Calculated properties

crystal & space group & functional & calculated widest band gap in the vicinity of the Fermi level [eV] & calculated electronic gap between occupied and empty levels [eV] & largest local magnetic moment (spin contribution) [μB] \\
\hline
Ba3CrO5 & I4/mcm & HSE06 & 2.882 & 2.882 & 1.622 \\